[DFT-HSE06] palladium silver oxide (PdAgO2) [Pmmm], under biaxial strain of -2% in the (001) plane: DOS near EF (about ±0.2 eV) = 0.229 states/eV per atom, mean magnitude of the group velocity on the Fermi surface = 4.728 10⁵ m/s, strain energy = 6.388 meV/atom, average in-plane stress (tensile positive) = -3.789 GPa
[r²SCAN-L] hafnium cobalt copper germanide (Hf2CoCuGe2) [P3m1]: DOS near EF (about ±0.2 eV) = 0.248 states/eV per atom